[r2SCAN+D4] TiTaSe4 in P2/m: magnetic moment = 0.00 μB per atom
[r2SCAN+U+rVV10] NiSnCl6 in P-31c, No. 163: magnetic moment = 0.00 μB per atom
[DFT-r2SCAN] Ca2Au3 in Immm, No. 71: magnetic moment = 0.00 μB per atom
[DFT-r2SCAN] MgAl2SiN4 in Pmn2_1, No. 31: magnetic moment = 0.00 μB per atom
[r2SCAN+rVV10] Dy2Se2S in Immm (remark: 4f moments left out): magnetic moment = 0.00 μB per atom
[DFT-r2SCAN] Li2ZnSnO4 in I-4m2, No. 119: magnetic moment = 0.00 μB per atom
[r2SCAN+rVV10] CdC2O2N2H6I2 in P-1: magnetic moment = 0.00 μB per atom
[DFT-r2SCAN] Y3Sb2Te in I4/mmm, No. 139: magnetic moment = 0.00 μB per atom
[r2SCAN+rVV10] CsCl-type LaTl in Pm-3m, No. 221: magnetic moment = 0.00 μB per atom
[r2SCAN+rVV10] Bi4As2S3 in C2/m, No. 12: magnetic moment = 0.00 μB per atom
[HSE06+D3] Ta3TeI6Br in Cm, No. 8: magnetic moment = 0.00 μB per atom
[DFT-r2SCAN] ZnMn3O7 in R-3, No. 148 (remark: the magnetic order is undecided): magnetic moment = 0.82 μB per atom